Simulation summary

## FeCo4Ni (space group P3m1)
r2SCAN results
volume: 11 Å³/atom

## Co2Ni3Si10 (space group Immm)
GFN1-xTB (tight binding) results
volume: 14 Å³/atom

## Hf2PtSe4Te2 (space group Cm)
rev-vdW-DF2 results
volume: 25 Å³/atom

## FrPbSb (space group C2/m)
PET-MAD-S 1.6 (machine-learned potential) results
volume: 46 Å³/atom